Computed values

| Compound | Space group | Case | Theory | Remark | Result | measured |
|---|---|---|---|---|---|---|
| KIBr$_{2}$ | R$\bar{3}$m, #166 | - | GGA-PBEsol | - | lowest optical phonon at the zone centre (negative if imaginary) 52.74 cm⁻¹; mean electronic relative permittivity 3.041; long-wavelength refractive index (mean over directions) 1.744; birefringence (extraordinary less ordinary index) 0.682 | - |
| ordered Sr$_{2}$Sn$_{0.5}$Ge$_{0.5}$O$_{4}$ | C2/m, #12 | - | rigid-ion Morse (force field) | - | lowest optical phonon at the zone centre (negative if imaginary) 97.33 cm⁻¹ | - |
| Br6K2LaRb | #146 | +1% biaxial (0001) strain at constant perpendicular cell length | GGA-PBEsol | - | lowest optical phonon at the zone centre (negative if imaginary) 35.81 cm⁻¹; mean electronic relative permittivity 2.696; long-wavelength refractive index (mean over directions) 1.642; birefringence (extraordinary less ordinary index) -0.004 | - |
| Y$_{2}$AsO$_{2}$ | I4/mmm, #139 | - | r2SCAN meta-GGA | - | lowest optical phonon at the zone centre (negative if imaginary) 66.40 cm⁻¹ | - |
| In$_{2}$AlBN$_{4}$ | Amm2, #38 | - | HSE06 hybrid DFT | - | lowest optical phonon at the zone centre (negative if imaginary) -395.5 cm⁻¹ | - |
| Na$_{2}$MoBr$_{6}$ | R$\bar{3}$, #148 | - | r²SCAN+rVV10 | - | lowest optical phonon at the zone centre (negative if imaginary) 30.92 cm⁻¹ | - |
| SrTiP2O8 | C2/m | - | r2SCAN meta-GGA | - | lowest optical phonon at the zone centre (negative if imaginary) 30.52 cm⁻¹; mean electronic relative permittivity 3.342; long-wavelength refractive index (mean over directions) 1.828 | - |
| MgTlSbCl6 | P312 | - | GGA-PBEsol | - | lowest optical phonon at the zone centre (negative if imaginary) 28.17 cm⁻¹; mean electronic relative permittivity 3.703; long-wavelength refractive index (mean over directions) 1.924 | - |
| ordered Ge$_{0.6}$Si$_{0.4}$ | R$\bar{3}$m, #166 | +1.5% (0001) biaxial strain | PET-OMAD-S (machine-learned potential) | - | lowest optical phonon at the zone centre (negative if imaginary) 50.22 cm⁻¹ | - |
| SrAuP | P6$_{3}$/mmc, #194 | fixed SrAuAs cell | N12 | - | lowest optical phonon at the zone centre (negative if imaginary) 37.00 cm⁻¹ | - |
| La2InSn | P4/mmm | - | PET-MAD-S 1.6 (machine-learned potential) | - | lowest optical phonon at the zone centre (negative if imaginary) 48.74 cm⁻¹ | - |
| Pb$_{3}$SnS$_{4}$ | R$\bar{3}$m, #166 | +2.4% (0001) biaxial strain | SevenNet-0 (machine-learned potential) | - | lowest optical phonon at the zone centre (negative if imaginary) -76.73 cm⁻¹ | - |
| Na$_{2}$SiSeO$_{6}$ | R3, #146 | +1.5% (11$\bar{2}$0) biaxial strain | GGA-PBEsol | - | lowest optical phonon at the zone centre (negative if imaginary) 184.6 cm⁻¹; mean electronic relative permittivity 3.313; long-wavelength refractive index (mean over directions) 1.820 | - |
| ordered In$_{0.5}$Al$_{0.5}$P | I$\bar{4}$2d, #122 | -3% (001) biaxial strain | r2SCAN meta-GGA | - | lowest optical phonon at the zone centre (negative if imaginary) 82.33 cm⁻¹ | - |
| V$_{5}$Mo | P$\bar{3}$m1, #164 | +2.4% biaxial strain in (0001), no Poisson relaxation | HSE06 hybrid DFT | - | lowest optical phonon at the zone centre (negative if imaginary) 122.5 cm⁻¹ | - |
| Zn2GeSiN4 | I-42m | -3% uniaxial strain along [001] | GGA-PBEsol | - | lowest optical phonon at the zone centre (negative if imaginary) 184.8 cm⁻¹ | - |
| GaBAs$_{2}$ | P3m1, #156 | +2.4% (0001) biaxial strain | GGA-PBEsol | - | lowest optical phonon at the zone centre (negative if imaginary) 76.29 cm⁻¹ | - |
| CaNiN | P4$_{2}$/mmc, #131 | - | DFT-LDA | - | lowest optical phonon at the zone centre (negative if imaginary) 124.4 cm⁻¹ | - |
| Ti2NbB2 | P4/mbm | - | GGA-PBEsol | - | lowest optical phonon at the zone centre (negative if imaginary) 179.1 cm⁻¹; resistivity from phonons at 300 K (in the basal plane) 37.66 μΩ cm; resistivity from phonons at 300 K (along c) 16.21 μΩ cm; electron-phonon coupling constant λ 0.549; electrons' mean free path at 300 K 3.812 nm | - |
| Ca$_{2}$Rh$_{3}$Ni | R$\bar{3}$m, #166 | uniaxially strained by -1% along [1$\bar{1}$00] | PET-OMat-S (machine-learned potential) | - | lowest optical phonon at the zone centre (negative if imaginary) 101.1 cm⁻¹ | - |
| CsNaZnO$_{2}$ | C2/c, #15 | - | SevenNet-0 (machine-learned potential) | - | lowest optical phonon at the zone centre (negative if imaginary) 51.63 cm⁻¹ | - |
| ordered AlP$_{0.5}$As$_{0.25}$Sb$_{0.25}$ | P$\bar{4}$m2, #115 | - | PET-OMat-S (machine-learned potential) | - | lowest optical phonon at the zone centre (negative if imaginary) 66.52 cm⁻¹; mean lattice thermal conductivity at 300 K 26.52 W/(m K); lattice thermal conductivity across the c axis at 300 K 30.92 W/(m K); lattice thermal conductivity along the c axis at 300 K 17.72 W/(m K); mean lattice thermal conductivity at 300 K with a single isotope of each element 26.80 W/(m K) | - |
| HgCu | P$\bar{6}$m2, #187 | - | GGA-PBEsol | - | lowest optical phonon at the zone centre (negative if imaginary) 99.99 cm⁻¹ | - |
| bixbyite In$_{2}$O$_{3}$ | Ia$\bar{3}$, #206 | - | r2SCAN meta-GGA | - | lowest optical phonon at the zone centre (negative if imaginary) 98.11 cm⁻¹; mean electronic relative permittivity 4.317; long-wavelength refractive index (mean over directions) 2.078; birefringence (extraordinary less ordinary index) 0.000 | electronic permittivity = 3.95, refractive index = 2.08 (cubic, Tl2O3 type, at 589.3 nm) |
| ScZrTi$_{2}$P$_{2}$ | I4mm, #107 | - | GGA-PBEsol | - | lowest optical phonon at the zone centre (negative if imaginary) 167.9 cm⁻¹ | - |
| K$_{2}$CaPbO$_{4}$ | P2/m, #10 | - | HSE06 hybrid DFT | - | lowest optical phonon at the zone centre (negative if imaginary) 81.71 cm⁻¹ | - |
| TiNbAl | P6$_{3}$/mmc, #194 | +2.4% shear, axes [11$\bar{2}$0] and [1$\bar{1}$00] | HSE06 hybrid DFT | - | lowest optical phonon at the zone centre (negative if imaginary) 127.2 cm⁻¹ | - |
| Zr3Nb3C4 | C2 | - | GGA-PBEsol | - | lowest optical phonon at the zone centre (negative if imaginary) 145.3 cm⁻¹; electron-phonon coupling constant λ 0.565; electrons' mean free path at 300 K 2.602 nm | - |
| Pb$_{2}$Fe$_{2}$OS$_{2}$F$_{2}$ | I4/mmm, #139 | -2% (001) biaxial strain | r2SCAN meta-GGA | doubtful: the run may have ended in a false, metastable or unconverged electronic or spin state | lowest optical phonon at the zone centre (negative if imaginary) 40.20 cm⁻¹ | - |
| HfTe2 | I4/mmm | - | rVV10 | - | lowest optical phonon at the zone centre (negative if imaginary) -131.4 cm⁻¹ | - |
| CsZnAs | C2/m | - | PET-MAD-S 1.6+D3(BJ) (machine-learned potential) | - | lowest optical phonon at the zone centre (negative if imaginary) 37.65 cm⁻¹ | - |
| Cr$_{2}$Co | Fd$\bar{3}$m, #227 | - | r2SCAN meta-GGA | - | lowest optical phonon at the zone centre (negative if imaginary) 145.6 cm⁻¹ | - |